DFT results

formula, space group, method, result
tetragonal LaPdSi₃, I4mm, PBE, calculated density 5.90 g/cm^3; energy relative to competing phases -19 meV atom⁻¹; cohesive energy Ec 5.05 eV per atom; total DOS at the Fermi energy 0.28 per eV per atom
cubic Sc₄Co₇Ge₆, Im3̄m, r2SCAN, volume 14.0 Å³ per atom